DFT results

r²SCAN ΔSCF on r²SCAN+rVV10 geometries predicts that a surface W atom (bonded to 10 W, and to 2 C and Pt of the adsorbate; 0.1 Å above the adsorbate-free surface's top heavy atom) beside reacted Pt(MeCp)Me3 (split into C8H13Pt (on W) and CH3 (on W)) on bare W(110) (coverage 0.88 per nm²) (remark: its lab check passed, but had no case like this; other products may be lower) has a BE(W 4f7/2) relative to the Fermi edge with single-line experimental calibration of 31.40 eV, a W 4f7/2 chemical shift referenced to the substrate's own W 4f7/2 line of 0.01 eV, an initial-state contribution to the W 4f7/2 core-level shift relative to the substrate peak of 0.13 eV and a relaxation contribution to the W 4f7/2 chemical shift with respect to the substrate peak of -0.12 eV.